Al$_{3}$O$_{4}$ (space group No. 15) by r2SCAN+rVV10 -> magnetization M 0.00 μ_B/atom
BeAlBO₄ (space group No. 62) by DFT-r2SCAN -> rigidity modulus 167 GPa, elastic modulus (E) 409 GPa
Sc$_{2}$Ag$_{3}$Ge$_{3}$ (space group No. 38) by DFT-r2SCAN -> calculated density 7.16 g/cm³, E$_{hull}$ (compound itself excluded from the hull) 98 meV per atom, crystal binding energy relative to isolated atoms 3.89 eV atom⁻¹, N(E$_{F}$) 0.36 per eV per atom
InCrBr$_{7}$ (space group No. 2) by r2SCAN+U+rVV10 -> V/N 34.2 Å3/atom
Ti$_{5}$FeSb$_{3}$(11$\bar{2}$0) surface (space group No. 193) by DFT-r2SCAN -> work function 4.17 eV
ScVIr$_{5}$SnB$_{2}$(102) surface (space group No. 26) by DFT-r2SCAN -> surface energy per unit area 2.02 J/m^2
TaVFe2SnSb (space group P-4m2) by DFT-r2SCAN -> calculated band gap E$_{g}$ 0.00 eV
TaRhZn (space group No. 63) by DFT-r2SCAN -> magnetization M 0.00 μ_B/atom
La$_{2}$TbTiO$_{6}$ (space group No. 14) by r2SCAN+U (remark: 4f moments left out; the magnetic order is undecided) -> maximum on-site magnetic moment 0.68 μ_B, volume magnetization μ$_{0M}$ 0.08 T, E(lowest non-FM order) − E(FM) 0.0 meV per magnetic atom
CuInTc$_{2}$O$_{6}$ (space group No. 146) by r2SCAN+U -> V/N 11.2 Å3/atom
TeO3 (space group Im-3), (110) surface by DFT-r2SCAN (remark: may be polar) -> surface energy per unit area 1.40 J/m^2
AgSi3As5 (space group C2221) by r2SCAN+rVV10 -> formation energy per atom 0.05 eV atom⁻¹
Au$_{4}$MoTe$_{4}$ (space group No. 2) by r2SCAN+rVV10 -> calculated density 10.51 g/cm³, E$_{hull}$ (compound itself excluded from the hull) 103 meV per atom, crystal binding energy relative to isolated atoms 3.51 eV atom⁻¹, N(E$_{F}$) 0.30 per eV per atom
CoRhSbAs$_{3}$ (space group No. 14), NM calculation by r2SCAN+rVV10 -> calculated band gap E$_{g}$ 0.38 eV
La$_{2}$FeS$_{4}$ (space group No. 13) by r2SCAN+rVV10 -> formation energy per atom -1.89 eV atom⁻¹
CrB-type YSi (space group Cmcm) by DFT-r2SCAN -> V/N 21.7 Å3/atom